Simulation summary

formula  case  functional  remark  result
clean rutile TiO2 (110) surface  ordered monolayer of the carboxylic acid C13H23F3O2 (R-COOH → RCOO* + H*, R = 12,12,12-trifluorododecyl, H* on a surface anion), 3.49 molecules per nm², 2 per cell  r2SCAN+rVV10 on rev-vdW-DF2 geometries  not checked against measurements; sensitive to the slab's thickness  per-molecule reaction energy ΔEr (from the uncoated surface and gaseous reactant, ΔEr < 0 favorable) -2.74 eV
adsorbate-free β-phase Ga2O3(010)  ordered monolayer of the thiol C4H10S (R-SH → RS* + H*, R = butyl, H* on a surface anion), 1.46 molecules per nm², 1 per cell  rev-vdW-DF2  not checked against measurements; the uncoated surface has a lower, rebuilt form  per-molecule reaction energy ΔEr (from the uncoated surface and gaseous reactant, ΔEr < 0 favorable) -2.99 eV; reaction energy per unit area relative to the uncoated surface and gas-phase molecules (negative = favorable) -4.3 eV/nm²
pristine AlN(10-10)  ordered monolayer of the phosphonic acid C6H6F9O3P (R-PO(OH)2 → RPO3H* + H*, R = 1H,1H,2H,2H-perfluorohexyl, H* on a surface anion), 2.16 molecules per nm², 1 per cell  r2SCAN+rVV10 on rev-vdW-DF2 geometries  not checked against measurements; protons moved, so the layer isn't quite the equation's product  per-molecule reaction energy ΔEr (from the uncoated surface and gaseous reactant, ΔEr < 0 favorable) -7.53 eV
bare rutile SnO2(110)  ordered monolayer of the thiol C11H22S (R-SH → RS* + H*, R = undec-10-enyl, H* on a surface anion), 3.11 molecules per nm², 2 per cell  optB88-vdW on rev-vdW-DF2 geometries  not checked against measurements; sensitive to the slab's thickness  per-molecule reaction energy ΔEr (from the uncoated surface and gaseous reactant, ΔEr < 0 favorable) -3.01 eV
clean Al(111) single-crystal surface  ordered monolayer of the phosphonic acid C6H7O3P (R-PO(OH)2 → RPO3* + H2, R = phenyl), 3.63 molecules per nm², 1 per cell  BEEF-vdW on rev-vdW-DF2 geometries  not checked against measurements; a thicker slab binds a little more weakly  per-molecule reaction energy ΔEr (from the uncoated surface and gaseous reactant, ΔEr < 0 favorable) -3.34 eV
clean Rh(111) single-crystal surface  ordered monolayer of the phosphonic acid C8H19O3P (R-PO(OH)2 → RPO3* + H2, R = octyl), 4.02 molecules per nm², 1 per cell  rev-vdW-DF2  not checked against measurements  per-molecule reaction energy ΔEr (from the uncoated surface and gaseous reactant, ΔEr < 0 favorable) -1.40 eV; reaction energy per unit area relative to the uncoated surface and gas-phase molecules (negative = favorable) -5.6 eV/nm²; bare-surface work function Φ0 5.46 eV
clean W(110) single-crystal surface  ordered monolayer of the phosphonic acid C11H26NO3P (R-PO(OH)2 → RPO3H* + ½ H2, R = 11-aminoundecyl), 4.04 molecules per nm², 2 per cell  rev-vdW-DF2  not checked against measurements  per-molecule reaction energy ΔEr (from the uncoated surface and gaseous reactant, ΔEr < 0 favorable) -3.63 eV; reaction energy per unit area relative to the uncoated surface and gas-phase molecules (negative = favorable) -14.7 eV/nm²; bare-surface work function Φ0 5.12 eV
clean rutile GeO2 (110) surface  ordered monolayer of the carboxylic acid C7H6O2 (R-COOH → RCOO* + H*, R = phenyl, H* on a surface anion), 3.74 molecules per nm², 2 per cell  rev-vdW-DF2  not checked against measurements; sensitive to the slab's thickness  per-molecule reaction energy ΔEr (from the uncoated surface and gaseous reactant, ΔEr < 0 favorable) -2.13 eV; reaction energy per unit area relative to the uncoated surface and gas-phase molecules (negative = favorable) -8.0 eV/nm²
4H-SiC(0001), with one OH on each top Si atom  ordered monolayer of the aminosilane C12H29NSi (O-H* + R-SiMe2(NMe2) → O-SiMe2R* + HNMe2, R = octyl), 2.04 molecules per nm², 1 per cell  r2SCAN+rVV10 on rev-vdW-DF2 geometries  not checked against measurements; on the hexagonally stacked one of this polytype's two terraces  per-molecule reaction energy ΔEr (from the uncoated surface and gaseous reactant, ΔEr < 0 favorable) -0.87 eV
bare RuO2(110)  ordered monolayer of the carboxylic acid C5H10O2 (R-COOH → RCOO* + H*, R = butyl, H* on a surface anion), 5.1 molecules per nm², 2 per cell  rev-vdW-DF2  not checked against measurements; r2SCAN+rVV10's magnetism here may be an artefact; not every molecule is bonded to the surface; protons moved, so the layer isn't quite the equation's product; without spin, though the layer may be magnetic  per-molecule reaction energy ΔEr (from the uncoated surface and gaseous reactant, ΔEr < 0 favorable) -2.06 eV; reaction energy per unit area relative to the uncoated surface and gas-phase molecules (negative = favorable) -10.5 eV/nm²
clean Ir(111) single-crystal surface  ordered monolayer of the carboxylic acid C12H24O3 (R-COOH → RCOO* + ½ H2, R = 11-hydroxyundecyl), 3.93 molecules per nm², 1 per cell  rev-vdW-DF2  not checked against measurements; a thicker slab probably binds a little more strongly  per-molecule reaction energy ΔEr (from the uncoated surface and gaseous reactant, ΔEr < 0 favorable) -1.68 eV; reaction energy per unit area relative to the uncoated surface and gas-phase molecules (negative = favorable) -6.6 eV/nm²
Al2O3(1-102) (α phase, clean surface)  ordered monolayer of the phosphonic acid C8H19O3P (R-PO(OH)2 → RPO3H* + H*, R = octyl, H* on a surface anion), 4.11 molecules per nm², 1 per cell  r2SCAN+rVV10 on rev-vdW-DF2 geometries  not checked against measurements  per-molecule reaction energy ΔEr (from the uncoated surface and gaseous reactant, ΔEr < 0 favorable) -4.95 eV
clean Ni(111) single-crystal surface  ordered monolayer of the carboxylic acid C9H18O2 (R-COOH → RCOO* + ½ H2, R = octyl), 5.5 molecules per nm², 2 per cell  rev-vdW-DF2  not checked against measurements  per-molecule reaction energy ΔEr (from the uncoated surface and gaseous reactant, ΔEr < 0 favorable) -1.40 eV; reaction energy per unit area relative to the uncoated surface and gas-phase molecules (negative = favorable) -7.7 eV/nm²; bare-surface work function Φ0 5.38 eV
clean Ru(0001) single-crystal surface  ordered monolayer of the carboxylic acid C19H38O2 (R-COOH → RCOO* + ½ H2, R = octadecyl), 4.54 molecules per nm², 2 per cell  optB88-vdW on rev-vdW-DF2 geometries  not checked against measurements  per-molecule reaction energy ΔEr (from the uncoated surface and gaseous reactant, ΔEr < 0 favorable) -3.49 eV
clean Cu(100) single-crystal surface  ordered monolayer of the amine C6H7N (R-NH2 → RNH2*, R = phenyl), 5.26 molecules per nm², 2 per cell  rev-vdW-DF2  not checked against measurements; not every molecule is bonded to the surface  per-molecule reaction energy ΔEr (from the uncoated surface and gaseous reactant, ΔEr < 0 favorable) -0.79 eV; reaction energy per unit area relative to the uncoated surface and gas-phase molecules (negative = favorable) -4.2 eV/nm²
bare Ag(111)  ordered monolayer of the carboxylic acid C12H25NO2 (R-COOH → RCOO* + ½ H2, R = 11-aminoundecyl), 5.56 molecules per nm², 2 per cell  optB88-vdW on rev-vdW-DF2 geometries  not checked against measurements  per-molecule reaction energy ΔEr (from the uncoated surface and gaseous reactant, ΔEr < 0 favorable) -1.83 eV
bare β-Mo2N(001)  ordered monolayer of the carboxylic acid C9H18O2 (R-COOH → RCOO* + ½ H2, R = octyl), 3.69 molecules per nm², 2 per cell  optB88-vdW on rev-vdW-DF2 geometries  not checked against measurements; r2SCAN+rVV10's magnetism here may be an artefact; the uncoated surface has a lower, rebuilt form  per-molecule reaction energy ΔEr (from the uncoated surface and gaseous reactant, ΔEr < 0 favorable) -3.24 eV
clean Au(111) single-crystal surface  ordered monolayer of the alkyne C12H5F17 (R-C≡CH → RCC* + ½ H2, R = 1H,1H,2H,2H-perfluorodecyl), 3.43 molecules per nm², 1 per cell  r2SCAN+rVV10 on rev-vdW-DF2 geometries  not checked against measurements; without the herringbone reconstruction  per-molecule reaction energy ΔEr (from the uncoated surface and gaseous reactant, ΔEr < 0 favorable) -0.89 eV; bare-surface work function Φ0 5.28 eV
bare Mo(110)  ordered monolayer of the carboxylic acid C8H8O2 (R-COOH → RCOO* + ½ H2, R = benzyl), 4.09 molecules per nm², 2 per cell  BEEF-vdW on rev-vdW-DF2 geometries  not checked against measurements; a carboxylate has bent over, and binds through its carbon too  per-molecule reaction energy ΔEr (from the uncoated surface and gaseous reactant, ΔEr < 0 favorable) -2.09 eV
pristine GaN(10-10)  ordered monolayer of the carboxylic acid C12H24O2 (R-COOH → RCOO* + H*, R = undecyl, H* on a surface anion), 2.43 molecules per nm², 2 per cell  optB88-vdW on rev-vdW-DF2 geometries  not checked against measurements  per-molecule reaction energy ΔEr (from the uncoated surface and gaseous reactant, ΔEr < 0 favorable) -4.64 eV
hydroxylated monoclinic HfO2 (001) with a bridging OH coverage of 7.6 per nm²  ordered monolayer of the silanetriol C10H7F17O3Si (O-H* + R-Si(OH)3 → O-Si(OH)2R* + H2O, R = 1H,1H,2H,2H-perfluorodecyl), 2.53 molecules per nm², 2 per cell  BEEF-vdW on rev-vdW-DF2 geometries  not checked against measurements; the silanes aren't cross-linked  per-molecule reaction energy ΔEr (from the uncoated surface and gaseous reactant, ΔEr < 0 favorable) -1.37 eV
Si(111) surface whose outermost atoms are each bonded to one terminal H  ordered monolayer of the alkene C13H27N (Si-H* + R-CH=CH2 → Si-CH2CH2R*, R = 11-aminoundecyl), 3.13 molecules per nm², 2 per cell  r2SCAN+rVV10 on rev-vdW-DF2 geometries  not checked against measurements  per-molecule reaction energy ΔEr (from the uncoated surface and gaseous reactant, ΔEr < 0 favorable) -2.38 eV
uncovered (10-10) surface of hexagonal wurtzite-type ZnO  ordered monolayer of the sulfonic acid C6H6O3S (R-SO3H → RSO3* + H*, R = phenyl, H* on a surface anion), 3.98 molecules per nm², 2 per cell  optB88-vdW on rev-vdW-DF2 geometries  not checked against measurements  per-molecule reaction energy ΔEr (from the uncoated surface and gaseous reactant, ΔEr < 0 favorable) -2.99 eV
clean Pd(111) single-crystal surface  ordered monolayer of the phosphonic acid C8H19O3P (R-PO(OH)2 → RPO3H* + ½ H2, R = octyl), 3.81 molecules per nm², 1 per cell  BEEF-vdW on rev-vdW-DF2 geometries  not checked against measurements; r2SCAN+rVV10's magnetism here may be an artefact; without spin, though the layer may be magnetic  per-molecule reaction energy ΔEr (from the uncoated surface and gaseous reactant, ΔEr < 0 favorable) -0.96 eV
clean Nb(110) single-crystal surface  ordered monolayer of the thiol C10H5F17S (R-SH → RS* + ½ H2, R = 1H,1H,2H,2H-perfluorodecyl), 2.61 molecules per nm², 1 per cell  r2SCAN+rVV10 on rev-vdW-DF2 geometries  not checked against measurements  per-molecule reaction energy ΔEr (from the uncoated surface and gaseous reactant, ΔEr < 0 favorable) -3.77 eV; bare-surface work function Φ0 4.68 eV
clean Ta(110) single-crystal surface  ordered monolayer of the carboxylic acid C7H5F9O2 (R-COOH → RCOO* + ½ H2, R = 1H,1H,2H,2H-perfluorohexyl), 3.72 molecules per nm², 2 per cell  BEEF-vdW on rev-vdW-DF2 geometries  not checked against measurements; a carboxylate has bent over, and binds through its carbon too  per-molecule reaction energy ΔEr (from the uncoated surface and gaseous reactant, ΔEr < 0 favorable) -3.50 eV
pristine m-ZrO2(001)  ordered monolayer of the thiol C18H38S (R-SH → RS* + H*, R = octadecyl, H* on a surface anion), 3.73 molecules per nm², 1 per cell  r2SCAN+rVV10 on rev-vdW-DF2 geometries  not checked against measurements; the surface may rebuild to a lower form  per-molecule reaction energy ΔEr (from the uncoated surface and gaseous reactant, ΔEr < 0 favorable) -3.18 eV
pristine NiAl(110)  ordered monolayer of the alkyne C14H26 (R-C≡CH → RCC* + ½ H2, R = dodecyl), 3.46 molecules per nm², 2 per cell  r2SCAN+rVV10 on rev-vdW-DF2 geometries  not checked against measurements  per-molecule reaction energy ΔEr (from the uncoated surface and gaseous reactant, ΔEr < 0 favorable) -2.31 eV; bare-surface work function Φ0 4.87 eV
H-terminated diamond(111), with one H on each top C atom  ordered monolayer of the alkyne C20H38 (C-H* + R-C≡CH → C-CH=CHR*, R = octadecyl), 3.65 molecules per nm², 1 per cell  optB88-vdW on rev-vdW-DF2 geometries  not checked against measurements  per-molecule reaction energy ΔEr (from the uncoated surface and gaseous reactant, ΔEr < 0 favorable) -3.23 eV
clean Pt(111) single-crystal surface  ordered monolayer of the alcohol C12H26O (R-OH → RO* + ½ H2, R = dodecyl), 4.28 molecules per nm², 2 per cell  r2SCAN+rVV10 on rev-vdW-DF2 geometries  not checked against measurements  per-molecule reaction energy ΔEr (from the uncoated surface and gaseous reactant, ΔEr < 0 favorable) -0.61 eV; bare-surface work function Φ0 5.84 eV
bare tetragonal SrTiO3(001), TiO2-ended  ordered monolayer of the thiol C18H38S (R-SH → RS* + H*, R = octadecyl, H* on a surface anion), 4.95 molecules per nm², 3 per cell  optB88-vdW on rev-vdW-DF2 geometries  not checked against measurements; protons moved, so the layer isn't quite the equation's product  per-molecule reaction energy ΔEr (from the uncoated surface and gaseous reactant, ΔEr < 0 favorable) -3.24 eV
bare ZrN(100)  ordered monolayer of the thiol C6H6S (R-SH → RS* + ½ H2, R = phenyl), 3.18 molecules per nm², 1 per cell  BEEF-vdW on rev-vdW-DF2 geometries  not checked against measurements  per-molecule reaction energy ΔEr (from the uncoated surface and gaseous reactant, ΔEr < 0 favorable) -1.92 eV; bare-surface work function Φ0 2.71 eV